- FNS (space group P-421c, #114), at 2 GPa: rev-vdW-DF2 volume per atom 13 A^3/atom
- C12H16NiO2Se8 (space group P-1, #2): r2SCAN+D3(BJ) (remark: doubtful) reciprocal of the direction-averaged inverse hole effective mass 2.002 m₀
- Al4LuNb2 (space group I4/mmm, #139): vdW-DF2 density of states N(E) averaged over approximately E_F ± 0.2 eV 0.499 states/eV per atom
- Rh7Co (space group Fm-3m): DFT (PBEsol) (remark: not the ground state) formation energy 0.0 eV per atom
- PbSe2Sn (space group Amm2, #38): r2SCAN+rVV10 volume per atom 27 A^3/atom
- CuIrMoW (space group Pmm2, #25), +2% uniaxial strain along [010]: DFT-LDA density of states N(E) averaged over approximately E_F ± 0.2 eV 0.692 states/eV per atom, mean Fermi velocity ⟨v_F⟩ 4.024 10⁵ m/s
- Cl6PtRa (space group R-3m, #166): r2SCAN+rVV10 volume per atom 26 A^3/atom
- C10H12N2O8S2 (space group P-1, #2), -2% biaxial strain in the (001) plane: r2SCANh calculated direct gap E_g,dir 4.762 eV
- Co3MnSc2 (space group Cmmm, #65), on the lattice of Sc2MnRh3: optB88-vdW net spin moment 0.8 μ_B/atom
- Co2Cu3Mo3 (space group R32, #155), on the lattice of Mo3Rh2Cu3: DFT (PBEsol) bulk modulus B 152 GPa
- CdTa2 (space group Fmmm, #69): PET-MAD-S 1.6 (machine-learned potential) volume per atom 19 A^3/atom
- Al5CoCu4 (space group P4/mmm, #123): DFT (PBEsol) density of states N(E) averaged over approximately E_F ± 0.2 eV 0.325 states/eV per atom, DOS spin polarization near E_F -13.08 %, maximum spin magnetic moment on a single atom 0.454 μB